First-principles data

According to HSE06 + SOC, the GaAs1−xSbx (x = 0.75)–InxAl1−xAs (x = 0.3125) heterointerface on a (001) In0.28Al0.72As substrate has an electron barrier from the first layer into the second of 0.0930 eV, a hole barrier from the first layer into the second of 1.10 eV, a calculated first layer's gap of 0.695 eV and a calculated second layer's gap of 1.89 eV.

According to HSE06 + SOC, the InAs1−xPx (x = 0.625)–CdS1−xSex (x = 0.3125) heterointerface on a (110) CdS0.6875Se0.3125 substrate (remark: this method failed a lab check: barrier for electrons) has an electron barrier from the first layer into the second of -0.0307 eV.

At the HSE06 + SOC level, the AlxGa1−xN (x = 0.8125)–InxGa1−xN (x = 0.125) heterointerface on a (0001) GaN substrate shows an electron barrier from the first layer into the second of -1.36 eV, a calculated first layer's gap of 4.67 eV and a calculated second layer's gap of 2.75 eV.

According to HSE06 + SOC, CdSe/MgS0.0625Se0.9375 on InP(001) has an electron barrier from the first layer into the second of 1.30 eV, a hole barrier from the first layer into the second of 0.942 eV, a calculated first layer's gap of 1.30 eV and a calculated second layer's gap of 3.54 eV.

At the HSE06 + SOC level, In0.25Al0.75As/MgS on GaAs(110) (remark: this method failed a lab check: barrier for electrons) shows an electron barrier from the first layer into the second of 0.223 eV.

At the HSE06 + SOC level, the In0.125Ga0.875As0.6875P0.3125–AlAs1−xPx (x = 0.125) heterointerface on a (001) GaAs substrate shows an electron barrier from the first layer into the second of 0.0157 eV, a hole barrier from the first layer into the second of 0.519 eV, a calculated first layer's gap of 1.44 eV and a calculated second layer's gap of 1.97 eV.

According to HSE06 + SOC, Si/Ge0.90625Sn0.09375 on Si0.59Ge0.41(001) has an electron barrier from the first layer into the second of 0.553 eV, a hole barrier from the first layer into the second of -1.08 eV, a calculated first layer's gap of 0.854 eV and a calculated second layer's gap of 0.325 eV.

At the HSE06 + SOC level, the ZnxCd1−xSe (x = 0.6875)–CdxMg1−xSe (x = 0.75) heterointerface on a (001) CdS0.8125Se0.1875 substrate shows an electron barrier from the first layer into the second of -0.172 eV, a hole barrier from the first layer into the second of 0.191 eV, a calculated first layer's gap of 1.80 eV and a calculated second layer's gap of 1.81 eV.